Computed values

Task: estimate the r²SCAN result for the (001) surface of SrMgPdSn2 [P4/nmm] (ending in Pd over 2 Sn).
Answer: work function φ 4.62 eV

Q: What does r²SCAN give for the (010) LiIrB surface [Fddd] (terminated by half a layer of Li over B)?
A: The work function φ is 3.61 eV.

Q: What does r²SCAN give for the (100) L10 VPt surface (terminated by Pt over V)?
A: The work function φ is 4.62 eV.

Task: estimate the r²SCAN result for the (101) Ca₂MgIr₄Ge₃ surface [P4̄m2] (terminated by half a layer of Ca over MgIr).
Answer: work function φ 3.17 eV

Q: What does r²SCAN give for the (103) SrFe₂P₂ surface [I4/mmm] (terminated by Fe over P)?
A: The work function φ is 3.58 eV.

Q: What does r²SCAN give for the (001) EuPdGa₃ surface [Cmcm] (terminated by EuPdGa over 2 Ga)?
A: The work function φ is 3.37 eV.

Q: What does r²SCAN give for the (10-12) surface of SnV2O6 [P-31m] (ending in O over V, O and O)?
A: The work function φ is 5.70 eV.

Q: What does r²SCAN give for the (110) La₄CoSnBi surface [Cmcm] (terminated by half a layer of Co over Sn)?
A: The work function φ is 3.37 eV.

Q: What does r²SCAN give for the (112) surface of BaNiSn2Ge [I4mm] (ending in Ge over BaSn2)?
A: The work function φ is 3.51 eV.

Task: estimate the r2SCAN+rVV10 result for the (103) surface of Sr7Bi3O2 [I4/mmm] (ending in Sr over SrO).
Answer: work function φ 2.46 eV

Task: estimate the r²SCAN result for a (110) slab of Cr₂C (dichromium carbide) [Pnnm] (terminated by Cr over Cr and 2 C).
Answer: work function φ 4.16 eV

Q: What does r²SCAN give for the (001) CaPtCuSi₂ surface [I4̄m2] (terminated by Ca over Si)?
A: The work function φ is 2.70 eV.

Task: estimate the r²SCAN result for the (100) CaIrIn₂Ga₂ surface [Pmma] (terminated by In over CaIrGa).
Answer: work function φ 3.90 eV

Q: What does r²SCAN give for the (100) CaPt₂O₄ surface [P4₂/mmc] (terminated by half a layer of Ca over PtO₄)?
A: The work function φ is 3.95 eV.

Task: estimate the r²SCAN result for the (101) ZrNi₂Si₂ surface [I4/mmm] (terminated by half a layer of Zr over Ni).
Answer: work function φ 3.84 eV

Q: What does r²SCAN give for the (110) CeFe₂Al₁₀ surface [Cmcm] (terminated by half a layer of Al over 3 Al)?
A: The work function φ is 4.29 eV.

Q: What does r²SCAN give for the (011) MgZr₃PdPt₂In₂ surface [Amm2] (terminated by half a layer of In over Pt)?
A: The work function φ is 4.37 eV.

Q: What does r²SCAN give for the (101̄1) La₂PtAl₆Si₄ surface [R3̄m] (terminated by La over Al)?
A: The work function φ is 3.55 eV.

Q: What does r²SCAN give for the (101̄1) TiNbC₂ surface [R3̄m] (terminated by half a layer of Ti over C)?
A: The work function φ is 2.83 eV.

Task: estimate the r²SCAN result for the (112) Tb₃Pd₇P₄ surface [C2/m] (terminated by PdP over P).
Answer: work function φ 4.21 eV

Q: What does r²SCAN give for the (001) FePd₅ surface [Cmmm] (terminated by 3 Pd over FePd₂)?
A: The work function φ is 4.88 eV.

Q: What does r²SCAN give for the (100) surface of Ir3Sn7 [Im-3m] (ending in IrSn4 over Ir4Sn4)?
A: The work function φ is 4.41 eV.

Q: What does r²SCAN give for a (001) slab of kravtsovite (PdAg₂S) (terminated by Pd over Ag₂S)?
A: The work function φ is 4.15 eV.

Task: estimate the r²SCAN result for the (010) ordered Ge₀.₃₁₂₅Si₀.₆₈₇₅ surface [P1] (terminated by Ge over Ge, Si and Si).
Answer: work function φ 4.54 eV